First-principles data

Within harmonic transition-state theory on optB88-vdW//rev-vdW-DF2, the elementary step Rh(CH₂CHCH₂)₃* + * → Rh(CH₂CHCH₂)₂(CH₂CHCH)* + H* on Rh(111) (remark: the same calculation in rev-vdW-DF2 missed its lab check on barriers; the barrier may be far too high, as the path may not begin at the reactant's lowest pose; it probably has a faster way to split) is found to have a log₁₀ of the forward rate constant kf (s⁻¹) at 200 °C of 1.5, a log₁₀ of the forward rate constant kf (s⁻¹) at 300 °C of 3.6 and a log₁₀ of the forward rate constant kf (s⁻¹) at 400 °C of 5.1.
Within harmonic transition-state theory on rev-vdW-DF2, AlH(CH₃)₂Cl(a) → AlH(CH₃)Cl(a) + CH₃(a), RuAl(110), Al/Ru termination (remark: this method missed its lab check on barriers; only an estimate, as no saddle converged; further bonds break past the saddle) is found to have a log₁₀ of the forward rate constant kf (s⁻¹) at 200 °C of 12.3, a log₁₀ of the forward rate constant kf (s⁻¹) at 300 °C of 12.3, a log₁₀ of the forward rate constant kf (s⁻¹) at 400 °C of 12.4 and a log10 of the site-normalized backward rate constant in s⁻¹ at unit coverages, 300 °C of 5.2.
the formation of CH₃O* and H* from CH₃OH* on the Ru(101̄5) slab with EtCp preadsorbed at a surface density of 1.8 nm⁻² (A = 1.69 nm²) was studied in harmonic transition-state theory on optB88-vdW//rev-vdW-DF2 (remark: the same calculation in rev-vdW-DF2 missed its lab check on clean surfaces' barriers), where its log₁₀ of the forward rate constant kf (s⁻¹) at 200 °C equals 9.3, its log₁₀ of the forward rate constant kf (s⁻¹) at 300 °C equals 10.0, its log₁₀ of the forward rate constant kf (s⁻¹) at 400 °C equals 10.4 and its log10 of the site-normalized backward rate constant in s⁻¹ at unit coverages, 300 °C equals 0.4.
surface decomposition of HCO* to CO* + H* on the Al termination of NiAl(100) was studied in harmonic transition-state theory on RPBE//rev-vdW-DF2, where its log₁₀ of the forward rate constant kf (s⁻¹) at 200 °C equals -6.3, its log₁₀ of the forward rate constant kf (s⁻¹) at 300 °C equals -2.8, its log₁₀ of the forward rate constant kf (s⁻¹) at 400 °C equals -0.4 and its log10 of the site-normalized backward rate constant in s⁻¹ at unit coverages, 300 °C equals 1.7.
the reaction Ir(CH3C(O)CHC(CH2)O)(C2H4)2* → Ir(C2H4)2* + CH3C(O)CHC(CH2)O* on Ir(100) was studied in harmonic transition-state theory on optB88-vdW//rev-vdW-DF2 (remark: the same calculation in rev-vdW-DF2 missed its lab check on barriers; a bond is so stretched that an adsorbate may be little more than its pieces; the barrier may be too low, as DFT didn't follow the whole path), where its log₁₀ of the forward rate constant kf (s⁻¹) at 200 °C equals 10.1, its log₁₀ of the forward rate constant kf (s⁻¹) at 300 °C equals 10.5, its log₁₀ of the forward rate constant kf (s⁻¹) at 400 °C equals 10.8 and its log10 of the site-normalized backward rate constant in s⁻¹ at unit coverages, 300 °C equals 5.0.
Within harmonic transition-state theory on optB88-vdW//rev-vdW-DF2, the reaction Cu(hfac)(cod)* → Cu(CF3C(O)CC(CF3)O)(cod)* + H* on Al-terminated θ-CuAl2(001) precovered with 15.9 Al per nm² (1.83 nm² cell, cod: 1,5-cyclooctadiene, hfac: hexafluoroacetylacetonate) (remark: the same calculation in rev-vdW-DF2 missed its lab check on clean surfaces' barriers; the surface itself rearranges; may be too fast, as any rise to the separated fragments isn't counted) is found to have a log₁₀ of the forward rate constant kf (s⁻¹) at 200 °C of -10.7, a log₁₀ of the forward rate constant kf (s⁻¹) at 300 °C of -6.6, a log₁₀ of the forward rate constant kf (s⁻¹) at 400 °C of -3.6 and a common logarithm of the reaction probability per molecule striking the surface from the gas at 300 °C of 0.0.
the reaction Mo(PhMe)2* + O* → Mo(PhMe)* + cyclo[C(CH3)(O)CHCHCHCHCH]* on Mo(110) precovered with 9.1 O per nm² (A = 1.75 nm²) was studied in harmonic transition-state theory on rev-vdW-DF2 (remark: this method missed its lab check on clean surfaces' barriers; includes a transfer of charge that depends on the cell, and is probably overstated; the path may rise further; only an estimate, as no saddle converged; may be too fast, as any rise to the separated fragments isn't counted), where its 200 °C forward rate constant per site at unit coverages, log10(k/s⁻¹) equals -12.1, its 300 °C forward rate constant per site at unit coverages, log10(k/s⁻¹) equals -7.8 and its 400 °C forward rate constant per site at unit coverages, log10(k/s⁻¹) equals -4.9.
Within harmonic transition-state theory on optB88-vdW//rev-vdW-DF2, dissociation of adsorbed Al(CH₃CH(CH₂)CH₃)2(Cp) into Al(CH₃CH(CH₂)CH₃)(Cp) and CH₃CH(CH₂)CH₃, both adsorbed, on Al-terminated Ni₂Al₃(101̄1) (remark: the same calculation in rev-vdW-DF2 missed its lab check on barriers; an adsorbate's ring lies on the surface, and has nearly left its metal) is found to have a log₁₀ of the forward rate constant kf (s⁻¹) at 200 °C of 6.8, a log₁₀ of the forward rate constant kf (s⁻¹) at 300 °C of 7.7 and a log₁₀ of the forward rate constant kf (s⁻¹) at 400 °C of 8.4.
Within harmonic transition-state theory on RPBE//rev-vdW-DF2, the reaction PF3* → PF2* + F* on Mo/Si-terminated tetragonal MoSi2(110) is found to have a log₁₀ of the forward rate constant kf (s⁻¹) at 200 °C of 3.5, a log₁₀ of the forward rate constant kf (s⁻¹) at 300 °C of 5.0, a log₁₀ of the forward rate constant kf (s⁻¹) at 400 °C of 6.2, a log10 of the site-normalized backward rate constant in s⁻¹ at unit coverages, 300 °C of 7.6 and a common logarithm of the reaction probability per molecule striking the surface from the gas at 300 °C of -2.0.
Within harmonic transition-state theory on optB88-vdW//rev-vdW-DF2, the reaction Ni(dmap)2* → Ni(CH3N(CH3)CHCH(CH3)O)(dmap)* + H* on Ni/Si-terminated NiSi(111) precovered with 3.9 CH3 per nm² (1.54 nm² cell, dmap: 1-dimethylamino-2-propoxide) (remark: the same calculation in rev-vdW-DF2 missed its lab check on clean surfaces' barriers; a bond is so stretched that an adsorbate may be little more than its pieces; the layer rearranges into a higher form than its reference, and a lower one may exist; may be too fast, as any rise to the separated fragments isn't counted) is found to have a log₁₀ of the forward rate constant kf (s⁻¹) at 200 °C of -7.4, a log₁₀ of the forward rate constant kf (s⁻¹) at 300 °C of -3.7 and a log₁₀ of the forward rate constant kf (s⁻¹) at 400 °C of -1.1.
Within harmonic transition-state theory on r2SCAN+rVV10//rev-vdW-DF2, SiHN(CH₃)₂* dissociation to SiN(CH₃)₂* + H* on the CoSi₂(110) surface exposing both Co and Si (remark: the same calculation in rev-vdW-DF2 missed its lab check on barriers) is found to have a log₁₀ of the forward rate constant kf (s⁻¹) at 200 °C of 13.0, a log₁₀ of the forward rate constant kf (s⁻¹) at 300 °C of 13.1, a log₁₀ of the forward rate constant kf (s⁻¹) at 400 °C of 13.1 and a log10 of the site-normalized backward rate constant in s⁻¹ at unit coverages, 300 °C of 7.3.
Within harmonic transition-state theory on RPBE//rev-vdW-DF2, the decomposition Al(CH₃)₂* → Al(CH₃)* + CH₃* on CuAl(001) in its η2 phase (Al/Cu-terminated, axes b < c < a) is found to have a log₁₀ of the forward rate constant kf (s⁻¹) at 200 °C of 10.3, a log₁₀ of the forward rate constant kf (s⁻¹) at 300 °C of 10.8, a log₁₀ of the forward rate constant kf (s⁻¹) at 400 °C of 11.2 and a log10 of the site-normalized backward rate constant in s⁻¹ at unit coverages, 300 °C of 6.2.
SiH₃N(CH₃)₂(a) → N(CH₃)₂(a) + SiH₃(a), Ti₅Si₃(0001), Si/Ti termination was studied in harmonic transition-state theory on RPBE//rev-vdW-DF2 (remark: the program warned about an electronic state; it probably has a faster way to split), where its log₁₀ of the forward rate constant kf (s⁻¹) at 200 °C equals 6.5, its log₁₀ of the forward rate constant kf (s⁻¹) at 300 °C equals 7.7, its log₁₀ of the forward rate constant kf (s⁻¹) at 400 °C equals 8.5, its log10 of the site-normalized backward rate constant in s⁻¹ at unit coverages, 300 °C equals 5.4 and its common logarithm of the reaction probability per molecule striking the surface from the gas at 300 °C equals 0.0.